neutral In atom interacting with a neutral Ba atom in vacuum, spin-polarized (unrestricted), lowest state found | scalar-relativistic r²SCAN | expectation value of S² (1.4 Å apart): 0.76 | expectation value of S² (1.5 Å apart): 0.76 | expectation value of S² (1.6 Å apart): 0.76 | expectation value of S² (1.8 Å apart): 0.76 | expectation value of S² (2 Å apart): 0.76 | expectation value of S² (2.2 Å apart): 0.76
methylated a-SiO₂ representing SiOCH, with surface densities of 2.8 nm⁻² for Si-CH₃ and 1.4 nm⁻² for OH, full inhibitor layer of phenol (bound by phenol → C6H5O* + H*, opening a bond of the surface), surface cell area 1.45 nm², 3.4 molecules nm⁻² | r²SCAN+rVV10 (remark: one patch of a glass that a learned potential made; the slab may have a lower form; this layer may not form) | highest occupied level of the slab (relative to vacuum): -5.81 eV | lowest unoccupied level of the slab (relative to vacuum): -1.61 eV
gas-phase ion-pair formation e⁻ + Ge(OH)(dmap) → Ge(OH)⁻ + dmap⁺ (rearranged) + e⁻, dmap: 1-dimethylamino-2-propoxo | ωB97M-V//ωB97X-D3(BJ) (remark: not checked against measurements) | thermochemical threshold energy at 0 K: 8.68 eV
AlB2-type NbB₂ (#191) | PBEsol + Boltzmann transport with electron-phonon scattering (remark: the same calculation in r2SCAN missed its lab check) | phonon-limited resistivity at 295 K (along a): 8.46 μΩ cm | phonon-limited resistivity at 295 K (along c): 8.21 μΩ cm | phonon-limited resistivity at 295 K (from the conductivity's mean over directions): 8.37 μΩ cm | electron mean free path at 295 K, as ρλ over the phonon-limited resistivity: 7.20 nm
initially bare TiN(100), after replacing 1.4 N per nm² by 3 Cl each, reaction N(surface) + 3 HCl(g) → 3 Cl(surface) + NH3(g), 0.71 nm² cell | RPBE//r²SCAN+rVV10 (remark: not checked against measurements) | mean reaction energy (from zero up to this coverage): -2.62 eV
diamond cubic Si, C-C pair (Cᵢ–Cᵢ), Q = -1, S = 1/2, point group ~Cs | DD-PBE0 on HSE06 geometries | net spin on all the C atoms: 0.51 electrons | net spin on all the Si atoms: 0.49 electrons
gamma-TiAl, r2SCAN-optimized geometry | HSE06 + Boltzmann transport with a constant relaxation time (remark: the same calculation in r2SCAN missed its lab check on Hall coefficients for a constant mean free path; a component's sign depends on the scattering that is assumed) | ordinary weak-field Hall coefficient at 295 K (negative if electron-like) (field along a): -0.669 ×10⁻¹⁰ m³/C | ordinary weak-field Hall coefficient at 295 K (negative if electron-like) (field along c): -0.446 ×10⁻¹⁰ m³/C | ordinary weak-field Hall coefficient at 295 K (negative if electron-like) (averaged over directions): -0.594 ×10⁻¹⁰ m³/C
a-InGaZnO₄ at a low density of 4.75 g/cm³, H atom (neighbours In at 1.78 Å (which has 4 O), Zn at 1.81 Å (3 O); nearest O at 2.40 and 2.72 Å) at an O vacancy holding one H (charge +1; as H on metal; the missing O was bonded to 1 In, 1 Ga and 1 Zn; nearest metals Zn at 1.8 Å, Ga at 2.2 Å, In at 2.2 Å, Ga at 3.2 Å and Zn at 3.7 Å) | r2SCAN (remark: such values missed their lab check, which had only other elements; a learned potential made the glass) | quadrupole coupling C_Q of ²H: 0.047 MHz | field-gradient asymmetry η: 0.66